First-principles data

Crystal; Case; Theory; Kinetic energy of the departing fragment along the normal (at 118.75 fs) [eV]; Kinetic energy of the departing fragment along the normal (at 155.43 fs) [eV]; Kinetic energy of the departing fragment along the normal (at 198.06 fs) [eV]; Kinetic energy of the departing fragment along the normal (at 242.65 fs) [eV]
reconstructed m-HfO2(001) (initially bare) with 0.9 O→S substitutions per nm²; recoil ejection of HfS from the surface, outward-normal kick to the whole HfS group incl. shared ligands, 5 Hf-O and 2 S-Hf bonds to the surface, Hf 0.88 Å below the highest atom, 1.06 nm² cell, 0 K, one trajectory, 21.61 eV recoil, departing fragment = kicked atoms plus ligands that stayed on them, minus any that broke away; r2SCAN molecular dynamics; 2.44; 1.52; 1.46; 1.59